Calculated properties

[r²SCAN+rVV10] Ba2BiMnS5 [Cmc21], at 300 K: cutoff frequency for 50% of the phonon heat transport = 33 cm-1, cutoff frequency for 90% of the phonon heat transport = 95 cm-1
[r²SCAN+rVV10] Ba₃Se₂S [P3̄m1], at 600 kelvin: cutoff frequency for 50% of the phonon heat transport = 51 cm-1, cutoff frequency for 90% of the phonon heat transport = 90 cm-1
[r²SCAN+rVV10] AgAlSiSe₄ [I4̄], at 300 kelvin: cutoff frequency for 50% of the phonon heat transport = 28 cm-1, cutoff frequency for 90% of the phonon heat transport = 94 cm-1
[r²SCAN+rVV10] aluminum selenide (Al₂Se₃) [Imm2], at 600 kelvin: cutoff frequency for 50% of the phonon heat transport = 55 cm-1, cutoff frequency for 90% of the phonon heat transport = 122 cm-1
[DFT-r2SCAN] Zn₂InCr₃S₈ [R3̄m], at 300 kelvin: cutoff frequency for 50% of the phonon heat transport = 44 cm-1, cutoff frequency for 90% of the phonon heat transport = 146 cm-1
[r²SCAN+rVV10] defect chalcopyrite HgAl₂Te₄, at 300 kelvin: cutoff frequency for 50% of the phonon heat transport = 21 cm-1, cutoff frequency for 90% of the phonon heat transport = 65 cm-1
[DFT-r2SCAN] YCuSe₂ [P3m1], at 300 kelvin: cutoff frequency for 50% of the phonon heat transport = 35 cm-1, cutoff frequency for 90% of the phonon heat transport = 72 cm-1
[DFT-r2SCAN] Ba₃CaSi₂ [Ibam], at 600 kelvin: cutoff frequency for 50% of the phonon heat transport = 35 cm-1, cutoff frequency for 90% of the phonon heat transport = 143 cm-1